Compound	Space group	Case	Theory	Result
triclinic CuTaO$_{3}$F	P-1, No. 2	-	r2SCAN+U	largest on-site spin moment (sphere-integrated) 0.74 Bohr magnetons
hexagonal Zr$_{5}$InSb$_{3}$	P6$_{3}$/mcm, No. 193	-	r2SCAN	spectral width of the indefinite-permittivity range 0.00 eV; average interband ε₂ between 800 and 2500 nm 43
cubic Zr$_{3}$In	Pm-3n, No. 223	-	r2SCAN	bulk modulus K 101 GPa
Sr2ScSnO6	Fm-3m	119Sn Mössbauer spectrum	r2SCAN	isomeric shift of Sn referred to CaSnO$_{3}$ or SnO$_{2}$ 0.01 mm/s; electric quadrupole splitting at the tin nucleus 0.00 mm/s
orthorhombic Eu$_{2}$InSbO$_{7}$	Imma, No. 74	-	HSE06	calculated energy gap 2.6 eV
triclinic C$_{32}$H$_{28}$N$_{10}$O$_{4}$S$_{2}$	P-1, No. 2	-	r2SCAN+rVV10	ΔE$_{f}$ -0.1 eV/atom
monoclinic LaPtSn$_{3}$	P2$_{1}$/m, No. 11	-	r2SCAN	imaginary dielectric function ε$_{2}$ (interband only) at 0.5 eV 36; imaginary dielectric function ε$_{2}$ (interband only) at 0.75 eV 30; imaginary dielectric function ε$_{2}$ (interband only) at 1 eV 39; imaginary dielectric function ε$_{2}$ (interband only) at 1.25 eV 36; imaginary dielectric function ε$_{2}$ (interband only) at 1.5 eV 31; imaginary dielectric function ε$_{2}$ (interband only) at 2 eV 28
tetragonal La$_{2}$RuPN	P4/nmm, No. 129	-	r2SCAN	electric field gradient (EFG) V$_{zz}$ at ruthenium nuclei 3.10 ×10²¹ V/m²; electric field gradient asymmetry η at the ruthenium nucleus 0.00; Ru NQCC (absolute value) 34.5 MHz; highest ν$_{NQR}$(Ru) 10.3 MHz; electric field gradient (EFG) V$_{zz}$ at phosphorus nuclei -0.74 ×10²¹ V/m²; electric field gradient asymmetry η at the phosphorus nucleus 0.00
tetragonal Li$_{2}$BeI$_{4}$	I-42m, No. 121	-	r2SCAN+rVV10 shifted to the HSE06 gap	direct absorption onset at α = 1 μm⁻¹ 5.67 eV; calculated excess of the optical onset over the energy gap 0.37 eV; direct absorption onset at α = 10 μm⁻¹ 6.07 eV; absorption coefficient at 589 nm from direct transitions 0.00 per μm; photovoltaic efficiency limit of a 0.5 μm film from direct optical transitions 0.0 %
tetragonal HfPt$_{6}$Zn	P4/mmm, No. 123	-	r2SCAN	bulk modulus K 241 GPa
Rb2FeTe3O12	R-3m	-	r2SCAN	ab-plane hole mass 3.1 m₀
hexagonal Sc$_{6}$MnGa$_{2}$	P-62m, No. 189	-	r2SCAN	ρ × λ (worst axis) 95.6 ×10⁻¹⁶ Ω m²; current spin polarisation P 6 %
Mg4NiCu	P4/mcc	-	r2SCAN	ΔE$_{f}$ -0.1 eV/atom
monoclinic Y$_{6}$As$_{3}$TeS$_{2}$	C2/m, No. 12	-	r2SCAN	atomic volume 24 Å3/atom
monoclinic VP$_{3}$O$_{9}$	Cc, No. 9	-	r2SCAN+U	V atomic magnetic moment μ(V) 1.56 Bohr magnetons
AgBi2S4	Fd-3m	-	r2SCAN+rVV10	bare Drude plasma energy 1.53 eV; ħω of the lowest plasmon 6.74 eV; solar absorptance of an opaque sample 69 %; daylight transmittance of a 10 nm film 50 %; average interband ε₂ between 800 and 2500 nm 4.5